When Na<sub>2</sub>PuF<sub>6</sub> (Immm, #71) is calculated with r2SCAN+U, the sizes of spin moments (with spin-orbit coupling, Pu) is 3.39 μB.

When HfCo<sub>2</sub>Pd (P4/mmm, #123) is calculated with r2SCAN, the sizes of spin moments (with spin-orbit coupling, Hf) is 0.28 μB, the sizes of spin moments (with spin-orbit coupling, Co) is 1.34 μB and the net spin moment (with spin-orbit coupling) is 1.86 μB per formula unit.

We ran r2SCAN+rVV10 on CsK<sub>2</sub>IrO<sub>2</sub> (Pnnm, #58) and found that its sizes of spin moments (with spin-orbit coupling, Ir) is 0.82 μB and its sizes of spin moments (with spin-orbit coupling, O) is 0.27 μB.

When Sn<sub>2</sub>NbCl<sub>8</sub> (C2/m, #12) is calculated with r2SCAN+rVV10, the sizes of spin moments (with spin-orbit coupling, Nb) is 0.58 μB.